Calculated properties

Q: What does r2SCAN meta-GGA give for an O atom (bonded to 1 In and 3 Zn at 1.97 to 2.09 Å) in amorphous In-Ga-Zn oxide (In:Ga:Zn = 1:3:2) (defect-free, quenched sample 4) (remark: such values missed their lab check; a learned potential made the glass)?
A: The ¹⁷O C_Q is -2.39 MHz and the asymmetry parameter η of the electric field gradient tensor is 0.52.

Task: estimate the r2SCAN meta-GGA result for an O atom (bonded to 2 Ga and 1 Zn at 1.83 to 1.93 Å) in a-GaZnO (Ga:Zn = 2:1) (defect-free, quenched sample 1) (remark: such values missed their lab check; a learned potential made the glass).
Answer: ¹⁷O C_Q 4.81 MHz and asymmetry parameter η of the electric field gradient tensor 0.35

Q: What does r2SCAN with semicore states give for an O atom (bonded to 2 Ga and 1 Zn at 1.84 to 2.01 Å) in a-InGaZnO4 at a low density of 5.53 g/cm³ (defect-free, quenched sample 5) (remark: such values missed their lab check; a learned potential made the glass)?
A: The ¹⁷O C_Q is 4.56 MHz.

Task: estimate the LAK on r2SCAN geometries result for an O atom (bonded to 3 In and 1 Ga; 3.49 Å from the defect) at interstitial H (charge +1; as a hydroxyl; nearest metals In at 2.4 Å, In at 2.6 Å, Ga at 2.6 Å, Ga at 2.6 Å and Zn at 2.7 Å) in amorphous multicomponent oxide with In, Ga and Zn cations in a mole ratio of 3:2:1 (remark: such values missed their lab check; a learned potential made the glass; the sign means little, as η is near 1).
Answer: ¹⁷O C_Q 1.64 MHz

Task: estimate the LAK on r2SCAN geometries result for an O atom (bonded to 3 Ga; 3.87 Å from the defect) at interstitial H (charge -1; as H on metal; nearest metals Ga at 1.6 Å, Ga at 1.7 Å, Ga at 2.9 Å, Ga at 3.1 Å and Ga at 3.2 Å) in amorphous multicomponent oxide with In, Ga and Zn cations in a mole ratio of 1:4:1 (remark: such values missed their lab check; a learned potential made the glass; usually not the lowest form at this charge).
Answer: ¹⁷O C_Q 4.09 MHz

Q: What does r2SCAN meta-GGA give for an O atom (bonded to 2 In; 3.77 Å from the defect) at an O vacancy holding one H (charge -1; as H on metal; the missing O was bonded to 3 In; nearest metals In at 1.6 Å, In at 2.1 Å, Ga at 3.1 Å, In at 3.5 Å and In at 3.6 Å) in a-InGaO (In:Ga = 1:1) (remark: such values missed their lab check; a learned potential made the glass; it may ionize in a larger cell; metals trap two of the electrons, and in HSE06 such forms are almost never as stable as charge +1)?
A: The ¹⁷O C_Q is 5.59 MHz and the asymmetry parameter η of the electric field gradient tensor is 0.77.

Q: What does LAK on r2SCAN geometries give for an O atom (bonded to 2 In and 1 Ga; 2.91 Å from the defect) at interstitial H (charge -1; as a hydroxyl; nearest metals Zn at 2.4 Å, Zn at 2.6 Å, Ga at 2.7 Å, In at 2.8 Å and In at 2.8 Å) in amorphous In-Ga-Zn oxide (In:Ga:Zn = 4:2:3) (remark: such values missed their lab check; a learned potential made the glass; metals trap two of the electrons, and in HSE06 such forms are almost never as stable as charge +1)?
A: The ¹⁷O C_Q is 4.33 MHz.

Task: estimate the r2SCAN with semicore states result for an O atom (bonded to 3 In and 1 Zn at 1.95 to 2.24 Å) in amorphous In-Ga-Zn oxide (In:Ga:Zn = 4:1:1) (defect-free, quenched sample 3) (remark: such values missed their lab check; a learned potential made the glass).
Answer: ¹⁷O C_Q 1.74 MHz